First-principles data

When interstitial O at the (114)[1-10] symmetric tilt grain boundary in C11b MoSi2 (most stable site, one solute atom per 0.81 nm²) is calculated with DFT-r2SCAN, the r_min(O–Si) measured from the solute is 1.66 Å, the QTAIM charge of the O solute is -1.81 e and the atomic volume of the O solute (Voronoi) is 10.5 Å³.